Formula; Case; Theory; Remark; Result
polar orthorhombic (Pca21) ZrO2 with Ba on 3.12% of the cation sites and compensating vacancies on 1.56% of the O sites; clamped to the polar phase's (111) plane at 0% biaxial strain, in its own lowest orientation, one quasi-random Zr31BaO63 cell; DFT-r2SCAN; not checked against measurements; computed band gap (counting any defect levels) 4.22 eV
free-standing (10-10) film of 3 cation layers cut from hexagonal (P-3m1) La2O3; Miller indices referred to a 3.9 × 3.9 × 6.1 Å cell, clean surface; r²SCAN+rVV10; not checked against measurements; "mean effective coordination number CN_eff for cation plane 1 from the top surface and its counterpart from the bottom surface 4.5; mean effective coordination number CN_eff for cation plane 2 from the top surface and its counterpart from the bottom surface 6.0"
T-phase (P42/nmc) Hf0.5Zr0.5O2 (101) film with 8 layers of metal ions and vacuum on both sides; indices in the a, b, c = 3.6, 3.6, 5.2 Å setting, Hf/Zr alternating plane by plane, adsorbate-free; r²SCAN+rVV10; not checked against measurements; "mean nearest-neighbor cation–anion distance in cation layer 1 from the surface (two-face average) 2.159 Å; mean nearest-neighbor cation–anion distance in cation layer 2 from the surface (two-face average) 2.155 Å; mean nearest-neighbor cation–anion distance in cation layer 3 from the surface (two-face average) 2.154 Å; mean nearest-neighbor cation–anion distance in cation layer 4 from the surface (two-face average) 2.151 Å"
the reaction CHCHCHCCHCO* → CCHCHCCHCO* + H* on Ir(111); -; RPBE//rev-vdW-DF2; not checked against measurements; energy change of the surface reaction, each species adsorbed on its own -0.14 eV
Si(001)-2×1 with adsorbed H on all spectator sites; band of the symmetric Si-H stretch of SiH3 bonded to Ge (one mode per cell) at the reacting site after the step SiH3Cl(g) → SiH3* + Cl* (at neighbouring atoms of two dimers in one row (bare Ge and bare Ge)), in-plane cell area of 2.4 nm²; r²SCAN+rVV10; the product may have lower forms; "harmonic frequency 2207 cm-1; band position with Morse anharmonic correction 2130 cm-1; harmonic frequency with H replaced by D 1571 cm-1"
m-Hf0.5Zr0.5O2 (space group P21/c) with substitutional La at 12.5% and Ge at 6.25% of cation sites plus charge-compensating vacancies at 3.12% of O sites; unstressed, disorder represented by a single Hf13Zr13La4Ge2O62 quasirandom cell; DFT-PBEsol; not checked against measurements; "short lattice constant of the pseudocubic cell 5.165 Å; intermediate pseudo-cubic cell parameter 5.200 Å; max(apc, bpc, cpc) 5.320 Å"
Ru growth on Ru(0001) by thermal ALD, half-cycle A: Ru(Me-amd)2(CO)2, half-cycle B: NH3; doses: 10 Pa for 2 s then 100 Pa for 10 s, with 5 s purges, Me-amd: N,N'-dimethylacetamidinate; a mean-field microkinetic model on rev-vdW-DF2 (worse than guessing on published processes); "this model missed its lab check; the model has no sink for the precursor's carbon, so any that stays limits growth; rests on which adsorbates are assumed to crowd each other; the precursor may go on decomposing, so the real window may end far lower; the film may be impure"; low-temperature edge of the ALD window for temperatures scanned from 50 to 400 °C 350 °C
V_Mo+H_ad defect complex in freestanding 2H-MoS2 (monolayer); -; DFT-HSE06; not checked against measurements; formation energy when neutral (from H2 gas and bcc Mo) 7.31 eV